- Sr3BAsO3 (P63/mmc): r²SCAN lowest optical phonon at the zone centre (negative if imaginary) 60.91 cm⁻¹, mean lattice thermal conductivity at 300 K 2.898 W/(m K), lattice thermal conductivity across the c axis at 300 K 3.029 W/(m K), lattice thermal conductivity along the c axis at 300 K 2.637 W/(m K), mean lattice thermal conductivity at 300 K with a single isotope of each element 2.941 W/(m K)
- BaCaGe2O6 (Fm-3m): PBEsol volume 11.2 Å³/atom
- Zn4SnSe5 (I-4m2): HSE06 computed band gap 1.39 eV
- SnTi2CaSrO8 (Cm): vdW-DF-cx (remark: doubtful: it includes the strain energy of another functional's geometry) energy of formation -2.95 eV/atom